Computed values

formula	symmetry	case	functional	calculated energy gap [eV]	lab value
high-pressure clinoenstatite (magnesium metasilicate)	C2/c	-1% isotropic strain within the (100) plane	HSE06	6.7	unstrained MgSiO3 (enstatite, Pbca): band gap = 8.8 eV (300 K, normal-incidence specular reflectance)
Sr2AuAsO6	C2/m	-	HSEsol	3.1	-
ZrHf4Co	P4/mmm	-2.4% uniaxial strain along [001]	SCAN+rVV10	0.0	-
LaLu5Ru4Ni2	I4/mmm	-	r²SCAN	0.0	-
Ba2ZnO3	Immm	+2% uniaxial strain along [100], other dimensions held	HSE06	2.2	-
Cd₃Mg₃TeS₃Se₂	Cm	-	PBEsol	1.2	-
C6H2B2Cl2S4	P-1	at 2 GPa	LDA	3.0	-
C₁₄H₁₄N₄O₆	P1̄	-	GW (G0W0@PBE)	4.4	-